Calculated properties

r2SCAN predicts that CoSbO4 (C2/c) has a mean distance from Co to its 6 nearest neighbours of 2.062 Å.